First-principles data

With BLYP, we obtain for the (110) surface of TiMnRhGe (space group F$\bar{4}$3m) (thickness t = 12.6 Å) a workfunction of 3.76 eV.

With PBEsol, we obtain for the (110) surface of LuFeNO (space group P4/mmm) (thickness t = 4.6 Å) a magnetic moment of 0.98 μB/atom.

With SOGGA, we obtain for substitutional vanadium on the hafnium site in ScHf$_{2}$N$_{3}$ (space group P$\bar{3}$m1) (substituted fraction x = 1/8) a N(E) within ~0.4 eV of E$_{F}$ of 0.277 states/eV per atom, a degree of spin polarisation around E$_{F}$ of -1.10 %, a M$_{tot}$ per cell of 1.414 μB and a max. atomic spin moment m$_{s}$ of 1.401 μB.

With HSE06, we obtain for As substituting for Sb in Sc4Ge2Sb (space group I-42d) (1 in 4) a N(E) within ~0.4 eV of E$_{F}$ of 0.652 states/eV per atom.